Computed values

| Crystal | Space group | Case | Theory | Remark | Result |
|---|---|---|---|---|---|
| monoclinic ZrO₂, space group P21/c, doped with boron (12.5% of cation sites) and containing 3.12% compensating oxygen vacancies | - | 0 GPa, Zr₂₈B₄O₆₂ quasirandom supercell, single configuration | hybrid DFT (HSE06) | not checked against measurements | shortest lattice parameter of the pseudocubic cell 5.156 Å; bpc (apc ≤ bpc ≤ cpc) 5.164 Å; largest pseudocubic lattice parameter 5.300 Å |
| N₂H₄ on the α-cristobalite SiO₂(101) facet with 4.9 Si–CH₃ moieties per nm² | - | not dissociated, surface concentration 0.61E14 cm-2 | ωB97M-V//r2SCAN+rVV10 | not checked against measurements | adsorption energy, negative when adsorption is favourable -0.41 eV |
| H interstitial in amorphous In-Ga-Zn-O (In:Ga:Zn = 1:4:1) | - | - | HISS + transition-state theory with r2SCAN prefactors | a learned potential made the glass; the activation energy is too high, to judge by measurements | sample-to-sample standard deviation of the diffusion activation energy, charge +1, 100–400 °C 0.10 eV |
| amorphous InGaZnO4 | - | O atom (bonded to 1 In, 1 Ga and 2 Zn; 3.21 Å from the defect) at interstitial H (charge +1; as a hydroxyl; nearest metals Ga at 2.4 Å, Ga at 2.5 Å, Zn at 2.7 Å, Ga at 3.0 Å and Ga at 3.1 Å) | LAK on r2SCAN geometries | such values missed their lab check; a learned potential made the glass | oxygen-17 quadrupolar coupling C_Q -2.94 MHz |
| one Cu atom on free-standing graphene with a divacancy whose 4 rim atoms are replaced by O | - | where it lands, in a periodic sheet of 70 atoms | r2SCAN+rVV10 | - | work function on the side with the atom 3.93 eV |
| AlF adsorbed on Rh(211) | - | - | RPBE//rev-vdW-DF2 | the same calculation in rev-vdW-DF2 missed its lab check | surface binding energy of the adsorbate, Eb (negative if bound) -3.40 eV; formation energy, ΔE_form, using solid Al, HF gas and H₂ gas as references -3.34 eV |
| an extra Co atom in fluorosilicate glass (SiOF) with 7% F | - | charge 0, mean over cells' lowest sites | DFT (r2SCAN) | the glass is a bond-switching model | QTAIM charge of Co 0.81 e; total magnetic moment 2.3 μ_B |
| the reaction CH3C(C)CH2* → CH3C(C)CH* + H* on Al-terminated RuAl(100) | - | - | optB88-vdW//rev-vdW-DF2 | not checked against measurements | surface reaction energy ΔE, each adsorbate in its own cell 0.30 eV |
| gaseous CrOBr3⁻ | - | triplet, anion of: tribromooxochromium | ωB97X-D3(BJ) | - | energy of zero-point vibrations 0.166 eV; minimum harmonic frequency ω_min 66 cm^-1; highest harmonic vibrational frequency 1109 cm^-1 |
| single gas-phase pair of neutral C and Rb atoms | - | lowest electronic state found, unrestricted calculation | scalar-relativistic r2SCAN | - | number of unpaired electrons (nα − nβ) at r = 0.9 Å 1; number of unpaired electrons (nα − nβ) at r = 1 Å 1; number of unpaired electrons (nα − nβ) at r = 1.1 Å 1; number of unpaired electrons (nα − nβ) at r = 1.2 Å 1; number of unpaired electrons (nα − nβ) at r = 1.3 Å 1; number of unpaired electrons (nα − nβ) at r = 1.4 Å 1 |
| gas-phase dissociation GeMe(OH)3⁺ → GeMe(OH)2⁺ + OH | - | - | ωB97M-V//ωB97X-D3(BJ) | not checked against measurements | ΔE_diss(0 K) 1.26 eV |
| dissociative electron attachment to gas-phase SnOF yielding O⁻ and SnF | - | - | r2SCAN-D4//ωB97X-D3(BJ) | not checked against measurements | thermochemical reaction threshold ΔE(0 K) 2.13 eV |
| alpha-Al2O3 | R-3c | Cu on Al's site, charge -2, Cu relaxed off the site, no free-carrier scattering, 1e20 defects/cm³ | PBEsol (partly with r2SCAN force constants) + T-matrix and Boltzmann transport | the same calculation in r2SCAN missed its lab check on dopants that give free carriers; the defect's scattering is probably a little low | mean inverse phonon lifetime at 2 THz from defect-induced force-constant changes alone 0.91 ns⁻¹; mean inverse phonon lifetime at 3 THz from defect-induced force-constant changes alone 5.4 ns⁻¹; mean inverse phonon lifetime at 4 THz from defect-induced force-constant changes alone 100 ns⁻¹; mean inverse phonon lifetime at 6 THz from defect-induced force-constant changes alone 160 ns⁻¹; mean inverse phonon lifetime at 8 THz from defect-induced force-constant changes alone 150 ns⁻¹; mean inverse phonon lifetime at 12 THz from defect-induced force-constant changes alone 180 ns⁻¹ |
| gas-phase reaction SiMe3(nPr) → SiMe3 + nPr | - | - | a collision-limit estimate on CCSD(T)//PBE0-D3(BJ) | not checked against measurements | log₁₀ of the upper-bound high-pressure-limit rate coefficient in s⁻¹ at 200 °C -21.0; log₁₀ of the upper-bound high-pressure-limit rate coefficient in s⁻¹ at 300 °C -13.8; log₁₀ of the upper-bound high-pressure-limit rate coefficient in s⁻¹ at 400 °C -8.8 |
| single gas-phase pair of neutral He and Ir atoms | - | lowest-lying state found, measured from the free-atom dissociation limit | scalar-relativistic r2SCAN | not checked against measurements; lacks spin-orbit coupling, which matters here | interaction energy at a separation of 0.6 Å 140.9 eV; interaction energy at a separation of 0.7 Å 80.91 eV; interaction energy at a separation of 0.8 Å 47.49 eV; interaction energy at a separation of 0.9 Å 27.97 eV; interaction energy at a separation of 1 Å 16.34 eV; interaction energy at a separation of 1.1 Å 9.434 eV |
| surface reaction Ir(CH₂CHCH₂)₂_ads → Ir(CH₂CHCH₂)_ads + CH₂CHCH₂_ads at the Al/Ir-terminated (110) surface of IrAl | - | - | rev-vdW-DF2 | this method puts whole depositions too far uphill; a bond is so stretched that an adsorbate may be little more than its pieces | surface reaction energy ΔE, each adsorbate in its own cell -0.33 eV |